| formula | space group | system | functional | result |
|---|---|---|---|---|
| orthorhombic MoAlSi | Fdd2 | - | r²SCAN | magnetic moment 0.0 μB/atom |
| tetragonal LiZn2FeO4 | I4/mmm | - | a learned potential, quasi-harmonic to first order, on a structure that the potential relaxed and DFT didn't | α_L (directional avg., 300 K, ML potential) 13.8 ×10⁻⁶ K⁻¹; average Grüneisen parameter at 300 K from a machine-learning potential 1.93; thermal pressure coefficient αK_T at 300 K (MLIP) 6.91 MPa/K; MLIP-predicted coefficient of thermal expansion α_a at 300 K 8.9 ×10⁻⁶ K⁻¹; coefficient of thermal expansion in the b direction at 300 K calculated with a machine learning interatomic potential 8.9 ×10⁻⁶ K⁻¹; MLIP-predicted c-axis CTE at 300 K 23.6 ×10⁻⁶ K⁻¹ |
| rhombohedral LiSmSe2 | R-3m | carriers: both | full matrix elements in PBEsol, on HSE06's bands | μ_n computed using full matrix elements 77 cm²/Vs; hole mobility μ_h (full matrix elements) 25 cm²/Vs |
| BaBe2Sb2 | P-3m1 | - | r2SCAN+rVV10 | theoretical E_gap 0.2 eV |
| rhombohedral AuScS2 | R-3m | - | r²SCAN | formation energy -1.4 eV/atom |
| tetragonal SrPt2Si2 | P4/nmm | - | r2SCAN+rVV10 | flat-surface solar absorptance 35 %; intermediate-to-maximum principal plasma frequency ratio 1; volume-normalized absorption cross-section of a small spherical particle in water, averaged over λ = 400–700 nm 29.7 μm² per μm³ |
| tetragonal CaTc2Si2 | I4/mmm | - | r²SCAN | bulk modulus B_0 124 GPa |
| tetragonal KLi2In2As3 | P-4m2 | - | r²SCAN | atomic volume 25 Å³ per atom |
| AcTe3S | P4/nmm | - | LDA | magnetic moment 0.0 μB/atom |
| LuHS | P-6m2 | - | r²SCAN | atomic volume 14 Å³ per atom |
| trigonal silver hexafluorogermanate (Ag2GeF6) | P-31m | - | the Bethe-Salpeter equation (on r2SCAN's bands) | BSE binding energy of the lowest singlet exciton 1.381 eV; energy of the first bright exciton relative to the lowest singlet exciton 1135 meV; E(S_1) − E(T_1) 359.7 meV |
| LiPd5Se | P4/mmm | - | PBEsol | ρ(300 K) for 8 nm × 8 nm wire 24.3 μΩ·cm |
| tetragonal Ca2SbI | I4_1/amd | - | HSE06 | theoretical E_gap 1.8 eV |
| orthorhombic CaAgAsO4 | Cmcm | - | r²SCAN | magnetic moment 0.0 μB/atom |
| monoclinic calcium chlorite (Ca(ClO2)2) | C2/m | - | r2SCAN+rVV10 | wavenumber of the softest optical phonon -98 cm-1; highest optical phonon frequency for q → 0 including the nonanalytic term 922 cm-1 |
| cubic BiPtS | P2_13 | - | r²SCAN | density ρ 11.30 g cm⁻³; ΔE vs. competing phases 57 meV per atom; atomisation energy per atom 4.00 eV/atom; DOS at the Fermi level 0.47 per eV per atom |